Formula; Case; Functional; Remark; net charge on Si from ground-state IAO population analysis [e]
crystalline Si(001) with a nitrided SiO2 overlayer; "Si atom (bonded to 2 N at 1.73 to 1.75 Å and 2 Si at 2.34 to 2.36 Å; bonded to the added N; 1.2 Å into the Si from the interface) at a regular Si-Si bond with added NH (charge 0; 0.8 Å into the Si from the interface) in a stack"; DFT-HSE06; one small model of the interface; 0.83
film of HfO2 on SiO2-covered Si(001); "Si atom (bonded to 1 O at 1.65 Å and 3 Si at 2.37 to 2.49 Å; 1.3 Å from the defect's centre; 0.4 Å into the Si from the Si/SiO2 interface at the channel's upper face) at an O vacancy (charge 0; 0.1 Å into the amorphous SiO2 from the Si/SiO2 interface at the channel's upper face) in a stack"; DFT-HSE06; one small model of the interface; 0.56